First-principles data

Compound & Symmetry & Case & Method & Remark & Density of states N(E) averaged over approximately E_F ± 0.4 eV [states/eV per atom] \\
\hline
trigonal Hf₂VN₃ & P3̄m1 & - & HSE06 & doubtful & 0.371 \\
orthorhombic Au₈Ag₃Ga₂ & Cmmm & - & BEEF-vdW & - & 0.312 \\
tetragonal Ti₄Co & I4/m & - & HSEsol & - & 0.817 \\
L12 VIr₃ & - & hafnium substituting for vanadium (Hf_V), site fraction 1/8 & optB86b-vdW & - & 0.632 \\
trigonal NbW₃Se₇Te & P3m1 & bismuth substituting for tungsten (Bi_W) (site 1 of 3), site fraction 1/9 & r2SCAN+D3(BJ)-ATM & - & 0.317 \\
trigonal SnGe₅ & P3̄m1 & neutral tin vacancy (V_Sn), calculated in a cell of 36 atoms & r2SCAN & - & 0.168 \\
trigonal Ta₃Cr₈Ga & P3m1 & neutral tantalum vacancy (V_Ta) (next to 12 Cr, 3 Ga and 1 Ta), calculated in a cell of 36 atoms & r2SCAN+rVV10 & - & 0.858 \\
cubic Ir₇Ga & Fm3̄m & zinc substituting for gallium (Zn_Ga), site fraction 1/4 & HSE06 & - & 0.518 \\